Simulation summary

otherwise clean (110)-oriented GaAs surface, reaction CH3* + H* → CH4(g) (recombinative desorption) at two bonded surface atoms (Al-CH3 and As-H), slab model with a 1.35 nm² lateral cell by ωB97M-V//r2SCAN+rVV10 (remark: not checked against measurements) => reaction energy ΔE<sub>r</sub> to the isolated products 0.19 eV, ΔE<sub>r</sub> to the adsorbed product state, prior to desorption -0.06 eV, desorption energy of the gaseous product 0.25 eV
Hf monomer on W(110) by r2SCAN+rVV10 (remark: this method missed its lab check on barriers) => adatom migration barrier for hopping in the most favorable direction 0.528 eV